Simulation summary

Within DFT (PBE), the (100) facet of AlGaTeO₆ [P-42₁m] (film thickness 6.9 Å) is found to have a surface energy of 1.1 J/m2.

FeCr₃ [Fm-3m] was studied in r2SCAN meta-GGA (remark: not the ground state; doubtful: it includes the strain energy of another functional's geometry), where its energy of mixing from Cr and Fe in the Im-3m structure equals 175.3 meV/atom.

Within DFT-LDA, the (010) facet of NbScSi₂ [Pmc2₁] (film thickness 10.4 Å) is found to have a density of states within about 0.2 eV of the Fermi level of 0.690 states/eV per atom.

Within DFT (PBE), an In substitutional on Hg (next to 3 Sb) in BiHg₂K₂Sb [P-6m2] (on 1 of 8 sublattice sites) (remark: doubtful: the moment doesn't fit the electron count, so bands are partly filled on this k-mesh) is found to have a calculated gap between filled and empty levels of 0.000 eV.

Within PBE0@PBE, MoWO₆ [Amm2] is found to have a calculated band gap of 2.4 eV.

titania-II was studied in r2SCAN meta-GGA, where its formation energy equals -3.4 eV/atom. Experiment gives TiO2 (phase not stated) a formation enthalpy of -944.7 kJ/mol (298 K).

A Ga substitutional on Si in ScYSi₂O₇ [C2] (on 1 of 6 sublattice sites) was studied in DFT-LDA, where its calculated widest gap near the Fermi level equals 4.537 eV and its calculated gap between filled and empty levels equals 0.034 eV.

Within DFT (PBE), the (100) facet of MgKAs [P4/nmm] (film thickness 4.6 Å) is found to have an electron affinity of 1.7 eV.